First-principles data

Calculations on a tin substitutional on indium (Sn(In)) in Al1 In1 N6 Sc4 (Pmm2, no. 25) (1 in 4) with r²SCAN+rVV10 yield an energy of substitution of 0.41 eV. Calculations on an iridium substitutional on silicon (Ir(Si)) in CdI2-type silicon(IV) sulfide (P-3m1, no. 164) (1 in 9) with PET-OMat-S+D3(BJ) (machine-learned potential) yield an energy of substitution of 0.69 eV. With LAK, we obtain for a tungsten substitutional on silicon (W(Si)) in chalcopyrite magnesium silicon diphosphide (1 in 10) (remark: doubtful: it includes the strain energy of another functional's geometry) an energy of substitution of 2.29 eV. With r²SCAN+SOC, we obtain for a tin substitutional on arsenic (Sn(As)) in As2 Ba1 Cu4 (R-3m, no. 166) (1 in 8) (remark: doubtful: it includes the strain energy of another functional's geometry) an energy of substitution of 0.98 eV. With r²SCAN+rVV10, we obtain for a nitrogen substitutional on oxygen (N(O)) (site 1 of 3) in Ca1 Ge1 Hf1 O5 (C2/c, no. 15) (1 in 20) an energy of substitution of 5.69 eV. With r²SCAN+SOC, we obtain for a tungsten substitutional on indium (W(In)) in rocksalt indium(II) selenide (1 in 16) (remark: doubtful) an energy of substitution of 1.86 eV. Calculations on a sulfur substitutional on phosphorus (S(P)) in Ba1 Ga1 O8 P2 (C2/m, no. 12) (1 in 8) with r²SCAN+D4 (remark: doubtful: it includes the strain energy of another functional's geometry) yield an energy of substitution of 1.14 eV. Calculations on an antimony substitutional on germanium (Sb(Ge)) (site 3 of 5) in Ge11 Sn1 (P31m, no. 157) (1 in 66) with DFT (LDA) (remark: doubtful: it includes the strain energy of another functional's geometry) yield an energy of substitution of 0.46 eV.